First-principles data

formula; symmetry; system; theory; remark; principal ⁹¹Zr hyperfine value (smallest in size) [MHz]; principal ⁹¹Zr hyperfine value (middle in size) [MHz]; principal ⁹¹Zr hyperfine value (largest in size) [MHz]
wurtzite AlN; P6₃mc; nearest-neighbor Zr_Al–Zr_Al pair, charge +1, spin 1/2, about Cs symmetry, nucleus: Zr with 4 N at 2.04 to 2.09 Å, part of the defect and with the most spin, mean of 2 alike; HSE06; "hardly checked against measurements for such a metal; much of the isotropic part may be the PAW potential's error; the isotropic part is numerically unsure by about 3 MHz; the orbital term is left out, and may be large; the isotropic part lacks core polarization"; 6.27; 22.5; -62.3